Calculated properties

With PBEsol, we obtain for Hf1 N6 Nb2 V3 (P312) (remark: without LO-TO splitting) a maximum zone-center phonon frequency (no LO-TO splitting) of 629 cm^-1. Calculations on Ga3AlSbP2N (Pmm2) with r2SCAN+SOC yield a density of states within about 0.4 eV of the Fermi energy of 0.070 states/eV per atom and an excess enthalpy over a mechanical mixture of Pmm2 Ga₃AlSb₃N and Pmm2 Ga₃AlP₃N of 13.23 meV/atom. With OFR2, we obtain for ScHf3N4 (Pm-3m) an average volume per atom of 11.3 Å³/atom. Calculations on Ge2 Ni2 Pd1 V1 (P4mm) with PBEsol yield an average volume per atom of 13.1 Å³/atom. With PBEsol, we obtain for ZrTiV10 (C2/m) an average volume per atom of 14.0 Å³/atom. Calculations on Be4 Cs1 P3 (P4/mmm) with PBEsol yield an average volume per atom of 16.6 Å³/atom. With r2SCAN+D3(BJ)-ATM, we obtain for Cu2BiAlOSe3 (P1) a calculated E_g^dir of 0.926 eV. With r²SCAN, we obtain for β-Be₃N₂ (remark: without LO-TO splitting) a maximum zone-center phonon frequency (no LO-TO splitting) of 1116 cm^-1.